{"formula": "Cs2CaI2Cl2", "sg": "I4/mmm", "xc": "WC", "calculated E_gap [eV]": 4.16}
{"formula": "RhTeBr", "sg": "P3m1, No. 156", "case": "sheet, 2 layers thick", "xc": "HISS", "calculated E_gap [eV]": 1.87}
{"formula": "Ta2Co3Ru", "sg": "R-3m", "xc": "PET-OMat-S (machine-learned potential)", "E_f [eV per atom]": -0.19}
{"formula": "Sc3InN2", "sg": "P63/mmc, No. 194", "case": "P(N) defect, x_P = 6.25%", "xc": "DFT (r2SCAN)", "density of electronic states g(E) within roughly 0.4 eV on either side of the Fermi level [states/eV per atom]": 0.303}